Calculated properties

According to HSE06 on r2SCAN geometries, a Ga atom (bonded to 4 O at 1.82 to 1.86 Å) in reduced-density amorphous InGaZnO₄ (ρ = 5.24 g cm⁻³) (pristine structure from quench run 6) (remark: such values missed their lab check; a learned potential made the glass) has a quadrupole coupling C_Q of ⁷¹Ga of 12.4 MHz. According to r2SCAN with semicore states, a Ga atom (bonded to 4 O at 1.81 to 1.89 Å) (the lower in coupling of 2 such) in amorphous Ga-Zn oxide (Ga:Zn = 1:2) (defect-free, quenched sample 1) (remark: such values missed their lab check; a learned potential made the glass; the sign means little, as η is near 1) has a quadrupole coupling C_Q of ⁷¹Ga of -11.0 MHz. According to r²SCAN, a Ga atom (bonded to 4 O; 2.54 Å from the defect) at interstitial H (charge +1; as a hydroxyl; nearest metals Zn at 2.2 Å, Ga at 2.5 Å, In at 2.7 Å, In at 2.7 Å and In at 2.7 Å) in a-In–Ga–Zn–O with cation ratio In:Ga:Zn = 5:1:3 (remark: such values missed their lab check; a learned potential made the glass; the structure isn't a minimum in HSE06) has a quadrupole coupling C_Q of ⁷¹Ga of 22.6 MHz and a field-gradient asymmetry η of 0.54. According to HSE06 on r2SCAN geometries, a Ga atom (bonded to 4 O at 1.80 to 1.89 Å) in a-In–Ga–Zn–O with cation ratio In:Ga:Zn = 1:1:4 (pristine structure from quench run 3) (remark: such values missed their lab check; a learned potential made the glass) has a quadrupole coupling C_Q of ⁷¹Ga of 11.1 MHz. At the HSE06 on r2SCAN geometries level, a Ga atom (bonded to 4 O at 1.82 to 1.92 Å) in amorphous In-Ga oxide (In:Ga = 1:1) (defect-free, quenched sample 3) (remark: such values missed their lab check; a learned potential made the glass) shows a quadrupole coupling C_Q of ⁷¹Ga of 24.7 MHz. At the LAK on r2SCAN geometries level, a Ga atom (bonded to 5 O; to 4 O without the defect; 3.97 Å from the defect) at an O vacancy holding one H (charge -1; as H on metal; the missing O was bonded to 3 Ga; nearest metals Ga at 1.1 Å, Ga at 1.6 Å, Ga at 2.5 Å, Ga at 3.1 Å and Ga at 3.4 Å) in amorphous Ga2O3 (remark: such values missed their lab check; a learned potential made the glass; metals trap two of the electrons, and in HSE06 such forms are almost never as stable as charge +1) shows a quadrupole coupling C_Q of ⁷¹Ga of 17.8 MHz. At the LAK on r2SCAN geometries level, a Ga atom (bonded to 4 O; 2.64 Å from the defect) at an O vacancy (charge +2; the missing O was bonded to 1 In and 3 Ga; nearest metals Ga at 2.2 Å, In at 2.3 Å, Ga at 2.5 Å, Ga at 2.6 Å and Ga at 3.0 Å) in a-In–Ga–Zn–O with cation ratio In:Ga:Zn = 1:3:2 (remark: such values missed their lab check; a learned potential made the glass) shows a quadrupole coupling C_Q of ⁷¹Ga of 30.1 MHz. At the r²SCAN level, a Ga atom (bonded to 5 O; 2.56 Å from the defect) at interstitial H (charge -1; as a hydroxyl; nearest metals Ga at 2.5 Å, Ga at 2.6 Å, Ga at 2.9 Å, Ga at 3.0 Å and Zn at 3.2 Å) in amorphous In-Ga-Zn oxide (In:Ga:Zn = 1:2:1) (remark: such values missed their lab check; a learned potential made the glass; metals trap two of the electrons, and in HSE06 such forms are almost never as stable as charge +1) shows a quadrupole coupling C_Q of ⁷¹Ga of -12.6 MHz and a field-gradient asymmetry η of 0.79. According to HSE06 on r2SCAN geometries, a Ga atom (bonded to 4 O; 4.00 Å from the defect) at interstitial H (charge -1; as H on metal; nearest metals Ga at 1.6 Å, Ga at 2.4 Å, Zn at 2.5 Å, Zn at 3.0 Å and In at 3.5 Å) in a-In–Ga–Zn–O with cation ratio In:Ga:Zn = 2:2:1 (remark: such values missed their lab check; a learned potential made the glass; usually not the lowest form at this charge; includes a lasting rearrangement of the glass) has a quadrupole coupling C_Q of ⁷¹Ga of -14.0 MHz.